(10-10) surface of β-Si3N4 with NH2 and NH coverages of 4.5 and 4.5 nm⁻², Si atom (bonded to 2 H and 2 Cl, and to 2 N of the surface) of intact adsorbed SiH2Cl2, coverage 0.76 per nm² by r2SCAN ΔSCF on r2SCAN+rVV10 geometries (remark: its lab check passed, but had no case like this) => Si 2p3/2 BE (vs. E_vac of the adsorbate-free surface, one-point calibration to experiment) 105.38 eV, silicon 2p3/2 core-electron binding energy shift (ΔCEBE) from the same level in the substrate -0.18 eV, Si 2p3/2 CLS in the initial-state approximation, relative to the substrate peak -0.11 eV, final-state (screening) contribution to the Si 2p3/2 binding energy shift from the substrate line -0.07 eV
Si(100)-(2×1), with one OH and one H on each dimer, and every OH on the same side of the row, Si atom (in SiH2; bonded to 2 H, and to 2 O of the surface) of the adsorbed product of the step O-H* + O-SiH2Cl* → (O)2SiH2* + HCl (earlier: SiH2Cl2 binds at O-H and loses Cl as HCl), coverage 0.85 per nm² by PBEsol ΔSCF on r2SCAN+rVV10 geometries (remark: its lab check passed, but had no case like this; the surface is metastable, as it has a lower form; the product may have lower forms) => Si 2p3/2 BE (vs. E_vac of the adsorbate-free surface, one-point calibration to experiment) 106.25 eV, silicon 2p3/2 core-electron binding energy shift (ΔCEBE) from the same level in the substrate 2.54 eV